DFT results

r²SCAN with HSE06 band edges gives Pt on AlP(001) (remark: this method failed a lab check: a barrier's change between two contacts on one III–V crystal; this method failed a lab check: a barrier's change between two nitrides or other such compounds on Si or Ge) an n-type Schottky barrier of 0.96 eV and a p-type Schottky barrier of 1.30 eV. r2SCAN gives Cl as an interstitial at the interface of NiSi2(111) on Si(111), type A (1.95×10¹⁴ per cm²) (remark: another sort of site lies lower; an idealized interface; this method failed its lab check) an electron Schottky barrier height of 0.54 eV and a valence-band Schottky barrier of 0.24 eV. r²SCAN+rVV10 gives the Pt(001)/Ni$_2$B(101) interface a reversible work per unit area to separate the interface into two free surfaces of 4.32 J m⁻², an adhesion energy W$_{ad}$ (capped at twice the metal's surface energy) of 4.32 J m⁻², a Young–Dupré contact angle of 43 degrees and an interfacial distance of 1.15 Å. r²SCAN+rVV10 with HSE06 band edges gives Pnma PdSi(101) on I4/m Ga2Te5(100) (remark: this method failed a lab check: a barrier's change between two metals on one substrate) an n-type Schottky barrier of 1.29 eV and a p-type Schottky barrier of 0.20 eV. HSE06 predicts that substitutional Sn on the Ge/Si site at the C49-TiSi$_2$(010)/Si$_{0.5}$Ge$_{0.5}$(001) interface (sheet concentration of 1.62×10¹⁴ atoms/cm²) (remark: an idealized interface; the same calculation in r2SCAN failed its lab check) has an energy difference ΔE (Si site in the bulk-like region of Si$_{0.5}$Ge$_{0.5}$ minus main interfacial site) of 0.29 eV, a relative energy ΔE at the substitutional Si site in the third atomic layer of Si$_{0.5}$Ge$_{0.5}$ (main interface site taken as zero) of 0.12 eV, a relative energy when substituting for Ge in the first Si$_{0.5}$Ge$_{0.5}$ atomic layer (main interface site = 0) of 0.01 eV, a relative energy when substituting for Si in the first Si$_{0.5}$Ge$_{0.5}$ atomic layer (main interface site = 0) of 0.00 eV and an impurity energy on the silicon sublattice deep inside C49-TiSi$_2$, measured from the main interface site of 1.40 eV. r2SCAN predicts that B incorporated on Ge or Si sites at the SiO$_2$/Si$_{0.75}$Ge$_{0.25}$(001) heterojunction interface (sheet concentration of 1.66×10¹⁴ atoms/cm²) (remark: an idealized interface; this method failed its lab check) has an E$_{seg}$ (relative to bulk Si$_{0.75}$Ge$_{0.25}$) of -0.43 eV. r²SCAN+rVV10 with HSE06 band edges gives the delafossite PtCoO$_2$(0001)/tetragonal CuBSe$_2$(110) interface (remark: this method failed a lab check: a barrier's change between two metals on one substrate) an n-type Schottky barrier of 1.42 eV and a p-type Schottky barrier of 0.92 eV. r²SCAN+rVV10 predicts that a rhombohedral B$_{13}$C$_2$(01$\bar{1}$2)/tetragonal Nb$_5$Te$_4$(100) stack has a work per unit area to separate the interface into two free surfaces of 1.44 J m⁻², a minimum interfacial distance of 2.15 Å and a work function difference (film minus the substrate) of 1.03 eV.